Calculated properties

formula & symmetry & case & functional & remark & formation energy E$_f$ [eV] \\
\hline
Y$_4$CNS$_2$ & P$\bar{3}$m1 & neutral N vacancy (V$_\text{N}$), 32-atom simulation cell, with respect to the elemental phases & r2SCAN+rVV10 & doubtful: it includes the strain energy of another functional's geometry & 4.8 \\
TaNb2ReS8 & Imm2 & neutral Re-on-S antisite (site 2 of 4), 24-atom cell, from the pure elements & HSE06 & doubtful: it includes the strain energy of another functional's geometry & 4.3 \\
Y$_8$C$_4$Bi & C2/m & neutral Y vacancy (V$_\text{Y}$) (site 2 of 4), 26-atom simulation cell, with respect to the elemental phases & PBEsol & - & 3.1 \\
Hf$_2$Ni$_9$Sn & P4/mmm & neutral Ni vacancy (V$_\text{Ni}$) (site 3 of 4), 48-atom simulation cell, with respect to the elemental phases & SevenNet-0 (machine-learned potential) & - & 1.5 \\
Au$_8$Ag$_3$In$_2$ & Cmmm & neutral Au-on-Ag antisite (Au$_\text{Ag}$) (12-fold site), 26-atom simulation cell, with respect to the elemental phases & r2SCAN & - & 0.1 \\
Sc$_2$TiPt$_9$ & P4/mmm & neutral Pt vacancy (V$_\text{Pt}$) (site 2 of 4), 24-atom simulation cell, with respect to the elemental phases & BEEF-vdW & doubtful: it includes the strain energy of another functional's geometry & 1.6 \\
Ag$_5$Al$_7$ & P2/m & neutral Ag vacancy (V$_\text{Ag}$) (next to 6 Ag and 6 Al), 24-atom cell, Al-rich growth conditions & MACE-MPA-0 (machine-learned potential) & - & 0.4 \\
Pd$_{12}$Ag$_3$Cu & P4/mmm & neutral Pd-on-Ag antisite (Pd$_\text{Ag}$) (site 1 of 2), 32-atom simulation cell, with respect to the elemental phases & PET-OMat-S (machine-learned potential) & - & 0.2 \\
RuFeTe4 & P2/m & neutral Te-site vacancy (VTe) (4-fold site), 24-atom host supercell, chemical potentials taken from the elemental phases & PBEsol & - & 3.5 \\
NaAlP$_2$S$_6$ & Fdd2 & neutral Al-on-Na antisite (Al$_\text{Na}$), 40-atom simulation cell, with respect to the elemental phases & LDA & doubtful: it includes the strain energy of another functional's geometry & 2.8 \\
Mg2HfSnO6 & R3 & neutral Mg vacancy (site 2 of 2), 40-atom cell, from the pure elements & PET-OMat-S (machine-learned potential) & - & 8.2 \\
Si2CGe & Pmc21 & neutral Si vacancy (site 2 of 4), 32-atom cell, from the pure elements & PBEsol & - & 1.6 \\
Sn$_2$Ge$_2$Si$_3$ & Cm & neutral Sn vacancy (V$_\text{Sn}$) (next to 3 Si and 1 Sn), 42-atom simulation cell, with respect to the elemental phases & PBEsol & doubtful: a label or description may not fit the structure that was computed & 0.7 \\
In$_5$P$_2$Sb$_3$ & Cm & neutral Sb-on-In antisite (Sb$_\text{In}$) (site 3 of 5), 40-atom simulation cell, with respect to the elemental phases & mBEEF & doubtful: it includes the strain energy of another functional's geometry & 1.6 \\
Pt3In & P63/mmc & neutral In vacancy, 24-atom cell, In-rich & PET-OMat-S (machine-learned potential) & - & 2.8 \\
Hf$_4$O & R$\bar{3}$ & neutral Hf vacancy (V$_\text{Hf}$) (13-fold site), 30-atom cell, O-rich growth conditions & SevenNet-0 (machine-learned potential) & - & 0.4 \\
La$_8$GeSe$_7$ & I4/mmm & neutral La vacancy (V$_\text{La}$) (site 3 of 3), 32-atom simulation cell, with respect to the elemental phases & HSE06 & doubtful: it includes the strain energy of another functional's geometry & 2.7 \\
Sc6ZrS8 & Fm-3m & neutral Zr-on-Sc antisite, 30-atom cell, from the pure elements & PBEsol & - & 0.8 \\
Ti5Hf2C2N5 & C2/m & neutral Hf-on-Ti antisite (site 1 of 3), 42-atom cell, from the pure elements & r2SCAN+SOC & doubtful: it includes the strain energy of another functional's geometry & 0.0 \\
Pt$_2$SnBi & P$\bar{6}$m2 & neutral N in an interstitial position (N$_\text{i}$), 32-atom simulation cell, with respect to the elemental phases & r2SCAN & - & 3.1 \\
AgIn4 & I4/mmm & neutral C interstitial, 25-atom cell, Ag-rich & PBEsol & - & 3.1 \\
Ca$_2$IrCuN & P4/mmm & neutral Cu vacancy (V$_\text{Cu}$), 30-atom simulation cell, with respect to the elemental phases & PET-MAD-S 1.6 (machine-learned potential) & - & -0.3 \\
AgBi$_2$O$_3$F & P2$_1$/m & neutral Bi vacancy (V$_\text{Bi}$) (next to 5 O), 28-atom simulation cell, with respect to the elemental phases & HSE06 & doubtful: it includes the strain energy of another functional's geometry & 6.8 \\
Zr$_3$NbGa$_2$C$_2$ & P3m1 & neutral C vacancy (V$_\text{C}$) (next to 6 Zr), 32-atom simulation cell, with respect to the elemental phases & PBEsol & - & 3.0 \\
ScAl5N6 & P31m & neutral O interstitial, 36-atom cell, from the pure elements & MACE-MPA-0+D3(BJ) (machine-learned potential) & - & 0.7 \\
Cs$_2$LiMnH$_6$ & P$\bar{3}$ & neutral Mn self-interstitial (Mn$_\text{i}$), 30-atom simulation cell, with respect to the elemental phases & PBEsol & - & 1.9 \\
Hf$_2$CrMn$_3$ & R$\bar{3}$m & neutral Mn vacancy (V$_\text{Mn}$), 24-atom simulation cell, with respect to the elemental phases & SevenNet-l3i5 (machine-learned potential) & - & 2.0 \\
CdZn7Se2Te6 & Pmm2 & neutral Se vacancy (site 2 of 2), 32-atom cell, from the pure elements & PET-MAD-S 1.6+D3(BJ) (machine-learned potential) & - & 3.8 \\
SrAg$_6$As$_2$ & P4/mmm & neutral As vacancy (V$_\text{As}$), 36-atom simulation cell, with respect to the elemental phases & r2SCAN+SOC & doubtful: it includes the strain energy of another functional's geometry & 0.8 \\
Pb$_2$Cd$_2$S$_3$Te & P1 & neutral F in an interstitial position (F$_\text{i}$), 32-atom simulation cell, with respect to the elemental phases & SevenNet-0 (machine-learned potential) & - & -2.5 \\
V$_6$CrGe & Pm$\bar{3}$ & neutral vanadium-on-Cr antisite, 32-atom simulation cell, with respect to the elemental phases & HSE06 & doubtful: it includes the strain energy of another functional's geometry & -1.1 \\
BPSe$_4$ & I$\bar{4}$ & neutral H in an interstitial position (H$_\text{i}$), 30-atom simulation cell, with respect to the elemental phases & PBEsol & - & 0.9 \\